1. antipolar orthorhombic Hf<sub>0.5</sub>Zr<sub>0.5</sub>O<sub>2</sub> (space group Pbca) in which gallium substitutes for 3.12% of the cations and fluorine for 1.56% of the anions, fully relaxed, single Zr<sub>16</sub>Hf<sub>15</sub>GaO<sub>63</sub>F SQS: r2SCAN+rVV10 effective coordination number of Ga 5.7, mean bond length of Ga 2.044 Å, effective coordination number of Hf 6.9, mean bond length of Hf 2.135 Å, effective coordination number of Zr 6.8, mean bond length of Zr 2.146 Å
2. wurtzite-type GaN with calcium substituted on 16.7% and titanium on 16.7% of the cation sites, fully relaxed, single Ga<sub>32</sub>Ca<sub>8</sub>Ti<sub>8</sub>N<sub>48</sub> SQS: r2SCAN+rVV10 effective coordination number of Ga 3.9, mean bond length of Ga 1.955 Å, effective coordination number of Ca 4.0, mean bond length of Ca 2.278 Å, effective coordination number of Ti 3.9, mean bond length of Ti 1.926 Å
3. polar orthorhombic (Pca21) ZrO2 with Ga on 3.12% of the cation sites, Sc on 3.12% of the cation sites and compensating vacancies on 1.56% of the O sites, stress-free, one quasi-random Zr30GaScO63 cell: r2SCAN+rVV10 effective coordination number of Ga 4.3, mean bond length of Ga 1.930 Å, effective coordination number of Zr 6.6, mean bond length of Zr 2.142 Å, effective coordination number of Sc 6.5, mean bond length of Sc 2.143 Å
4. Ga-doped m-ZrO<sub>2</sub> (P21/c), 6.25 cat% Ga, with 1.56% compensating O vacancies, fully relaxed, single Zr<sub>30</sub>Ga<sub>2</sub>O<sub>63</sub> SQS: r2SCAN+rVV10 effective coordination number of Ga 5.1, mean bond length of Ga 1.983 Å, effective coordination number of Zr 6.6, mean bond length of Zr 2.134 Å, effective coordination number of O 3.4, mean bond length of O 2.127 Å
5. zinc blende Ga<sub>0.75</sub>Sc<sub>0.25</sub>N doped with 8.33% Lu on the cation sites, fully relaxed, single Ga<sub>32</sub>Sc<sub>12</sub>Lu<sub>4</sub>N<sub>48</sub> SQS: r2SCAN+rVV10 effective coordination number of Ga 4.0, mean bond length of Ga 1.966 Å, effective coordination number of Sc 4.0, mean bond length of Sc 2.074 Å, effective coordination number of Lu 4.0, mean bond length of Lu 2.151 Å
6. layered hexagonal (held flat) GaN with Zn on 8.33% of the cation sites and Ta on 4.17% of the cation sites, stress-free, one quasi-random Ga42Zn4Ta2N48 cell: r2SCAN+rVV10 effective coordination number of Ga 3.5, mean bond length of Ga 1.938 Å, effective coordination number of Zn 3.3, mean bond length of Zn 1.991 Å, effective coordination number of Ta 4.2, mean bond length of Ta 1.982 Å
7. rock salt Ga0.75Sc0.25N with B on 8.33% of the cation sites, stress-free, one quasi-random Ga32Sc12B4N48 cell: r2SCAN+rVV10 effective coordination number of Ga 4.7, mean bond length of Ga 2.049 Å, effective coordination number of Sc 5.8, mean bond length of Sc 2.214 Å, effective coordination number of B 3.0, mean bond length of B 1.486 Å
8. antipolar o-Hf<sub>0.5</sub>Zr<sub>0.5</sub>O<sub>2</sub> (Pbca) containing 6.25% La and 6.25% Ga on a cation basis plus compensating V_O on 3.12% of the O sublattice, fully relaxed, single Hf<sub>14</sub>Zr<sub>14</sub>La<sub>2</sub>Ga<sub>2</sub>O<sub>62</sub> SQS: r2SCAN+rVV10 effective coordination number of Ga 5.4, mean bond length of Ga 1.991 Å, effective coordination number of O 3.3, mean bond length of O 2.130 Å
9. cubic zinc-blende GaN with 4.17% of the cations substituted by Ca and 4.17% by Zr, fully relaxed, single Ga<sub>44</sub>Ca<sub>2</sub>Zr<sub>2</sub>N<sub>48</sub> SQS: r2SCAN+rVV10 effective coordination number of Ga 4.0, mean bond length of Ga 1.950 Å, effective coordination number of Zr 4.0, mean bond length of Zr 2.058 Å, effective coordination number of Ca 4.0, mean bond length of Ca 2.227 Å
10. La-doped wurtzite GaN with La on 16.7% of cation sites, (0001) film, biaxial strain ε = +2%, one quasi-random cation arrangement in a Ga<sub>40</sub>La<sub>8</sub>N<sub>48</sub> cell: r2SCAN+rVV10 effective coordination number of Ga 3.9, mean bond length of Ga 1.982 Å, effective coordination number of La 4.1, mean bond length of La 2.370 Å, effective coordination number of N 3.5, mean bond length of N 1.996 Å
11. rock salt GaN with Zn on 8.33% of the cation sites and O on 8.33% of the anion sites, stress-free, one quasi-random Ga44Zn4N44O4 cell: r2SCAN+rVV10 effective coordination number of Ga 5.9, mean bond length of Ga 2.098 Å, effective coordination number of Zn 6.0, mean bond length of Zn 2.197 Å, effective coordination number of N 5.9, mean bond length of N 2.099 Å
12. layered hexagonal (held flat) GaN with Er on 25% of the cation sites, stress-free, one quasi-random Ga36Er12N48 cell: r2SCAN+rVV10 effective coordination number of Ga 3.6, mean bond length of Ga 1.976 Å, effective coordination number of Er 4.7, mean bond length of Er 2.237 Å, effective coordination number of N 3.6, mean bond length of N 2.021 Å
13. layered hexagonal (held flat) GaN with Ca on 25% of the cation sites and Zr on 25% of the cation sites, stress-free, one quasi-random Ga24Ca12Zr12N48 cell: r2SCAN+rVV10 effective coordination number of Ga 3.7, mean bond length of Ga 1.994 Å, effective coordination number of Ca 4.7, mean bond length of Ca 2.332 Å, effective coordination number of Zr 4.4, mean bond length of Zr 2.123 Å
14. wurtzite GaN:Si with 6.25% cation-site substitution and 2.08% of cation sites vacant for charge compensation, fully relaxed, single Ga<sub>44</sub>Si<sub>3</sub>N<sub>48</sub> SQS: r2SCAN+rVV10 effective coordination number of Ga 4.0, mean bond length of Ga 1.940 Å, effective coordination number of Si 3.9, mean bond length of Si 1.766 Å, effective coordination number of N 3.8, mean bond length of N 1.923 Å
15. Lu-doped wurtzite GaN with Lu on 33.3% of cation sites, fully relaxed, single Ga<sub>32</sub>Lu<sub>16</sub>N<sub>48</sub> SQS: r2SCAN+rVV10 effective coordination number of Ga 4.0, mean bond length of Ga 1.969 Å, effective coordination number of Lu 4.0, mean bond length of Lu 2.168 Å, effective coordination number of N 3.7, mean bond length of N 2.012 Å
16. zinc blende GaN with Li on 8.33% of the cation sites and Nb on 8.33% of the cation sites, stress-free, one quasi-random Ga40Li4Nb4N48 cell: r2SCAN+rVV10 effective coordination number of Ga 3.9, mean bond length of Ga 1.943 Å, effective coordination number of Nb 3.9, mean bond length of Nb 1.942 Å, effective coordination number of Li 3.7, mean bond length of Li 2.025 Å